r2SCAN + T-matrix and Boltzmann transport gives W on Si's site in 3C-SiC (F-43m) (charge +1, 1 unpaired electron, no free-carrier scattering) (remark: this method missed its lab check on dopants that give free carriers; the defect's scattering is probably a little low; leaves out scattering by the defect's spin or reorientation; the force constants are rough) a threshold defect concentration (lowering the lattice thermal conductivity at 300 K by 10%) of 9.8e+17 cm⁻³ and a threshold defect concentration (lowering the lattice thermal conductivity at 300 K by 50%) of 2.8e+19 cm⁻³.